Calculated properties

A dilute Co solute in Ca2RhCu3 (space group R-3m) was studied in r²SCAN (remark: it replaces Cu; with a chemical potential of -0.16 eV for the replaced atom), where its ΔH_sol (elemental solute reference) equals 0.44 eV.